{"formula": "Ta3NbCo8Ga4", "sg": "Pm-3m, #221", "case": "spins antiparallel between neighbouring (110) planes", "xc": "MS-B86bl", "remark": "doubtful: the cells may differ in a second way, such as a distortion that only some of them made, so their differences needn't come from the stated change", "DOS near E_F (about ±0.4 eV) [states/eV per atom]": 0.561}
{"formula": "MgHg2Hf3Ti3Ag3", "sg": "Cmm2, #35", "xc": "r²SCAN+SOC", "DOS near E_F (about ±0.4 eV) [states/eV per atom]": 0.564}
{"formula": "Au7In2Ga2", "sg": "C2/m", "xc": "hybrid DFT (HSE06)", "DOS near E_F (about ±0.4 eV) [states/eV per atom]": 0.242}
{"formula": "Al9In3N2", "sg": "P-3m1, #164", "case": "lattice parameters set to Sc9In3N2 values", "xc": "DFT (r2SCAN)", "DOS near E_F (about ±0.4 eV) [states/eV per atom]": 0.342}